According to PBE, Mo3W5N8 (space group C2/m) (-2.4% uniaxial strain along [001]) has a V/N of 10 Å3/atom.
At the HSE06 level, BaMnSb2 (space group I4/mmm) (-0.75% uniaxial strain along [110]) shows a magnetic moment per atom of 0.0 μB/atom.
According to r2SCAN, rock-salt lanthanum nitride has a speed of sound (longitudinal, polycrystalline) of 5.853 km s⁻¹, a polycrystalline shear wave velocity of 3.242 km s⁻¹ and a θ_D from the mean sound velocity of 405.8 K. Experimentally, LaN (Fm-3m) has a Debye temperature of 300 K (B1, calorimetric, computed per mole of metal atoms only, low-temperature specific heat).
According to PBEsol, Ba1 O6 Pb1 Sn1 Ti1 (space group I-4m2) has a V/N of 13 Å3/atom.